First-principles data

Within r²SCAN, Au diffusing by the vacancy mechanism in cubic RuAl intermetallic (Pm-3m) (solute Au substituted for Al plus an Al vacancy as the starting pair, whose minimum-energy configuration has Au on the Ru site, rich conditions bounded by the pure elements or by vacancies forming spontaneously, ignoring competing phases) (remark: this method missed its lab check; a structure wasn't relaxed in its final electronic state; the lowest pair isn't fully relaxed; a lower, disordered structure isn't counted; an upper bound; the vacancy wasn't relaxed in its final electronic state; diffusion in real samples may be far faster) is found to have an activation energy of diffusion with equilibrium vacancies (Ru-rich) of 5.30 eV and an activation energy of diffusion with equilibrium vacancies (Al-rich) of 6.72 eV.
Within r2SCAN+rVV10, rock salt AlN with Li on 2.08% of the cation sites and Hf on 4.17% of the cation sites (stress-free, one quasi-random Al45Hf2LiN48 cell) (remark: not checked against measurements) is found to have a lattice constant a of 4.070 Å.